With HSE06+SOC, we obtain for holes in hexagonal barium titanium oxide a highest power factor over relaxation time (300 K) of 7.9 ×10¹⁰ W/(m K² s), a highest power factor over relaxation time (600 K) of 22 ×10¹⁰ W/(m K² s) and a highest power factor over relaxation time (900 K) of 30 ×10¹⁰ W/(m K² s).
With r²SCAN+SOC, we obtain for holes in HoSF (P4/nmm, tetragonal) a highest power factor over relaxation time (300 K) of 7.3 ×10¹⁰ W/(m K² s), a highest power factor over relaxation time (600 K) of 24 ×10¹⁰ W/(m K² s) and a highest power factor over relaxation time (900 K) of 47 ×10¹⁰ W/(m K² s).